Calculated properties

MACE-MPA-0 (machine-learned potential) gives a (1 0 0)-oriented surface of monoclinic BaSrPtO3 in C2/m (t_film = 19.4 Å) an E_surf of 0.52 J m-2.
HSE12 gives the (0001) surface of NbGe2 in P6422 (6.8 Å film) a density of states N(E) averaged over approximately EF ± 0.2 eV of 0.579 states/eV per atom.